Simulation summary

## InMg₄Ba₂Ge₃ (space group P4̄m2, No. 115)
r²SCAN results
volume-normalized absorption cross section of a small nanosphere in water (400–700 nm): 11 μm²/μm³
volume-normalized absorption cross section of a small nanosphere in water (700–1350 nm): 8.4 μm²/μm³